Compound, Symmetry, System, Method, Remark, Slope of the migration barrier with tensile biaxial strain in the (001) plane [meV/%], Slope of the migration barrier with tensile strain under uniaxial stress along [100] (minimum over orientations) [meV/%], Slope of the migration barrier with tensile strain under uniaxial stress along [100] (maximum over orientations) [meV/%]
4H-SiC, P63mc, "Mn migration by the interstitial mechanism, path: the lowest for long-range travel within one plane, charge +2", PBEsol, the supercell may bias an open shell's anisotropy; not checked against measurements, 35, -3, 40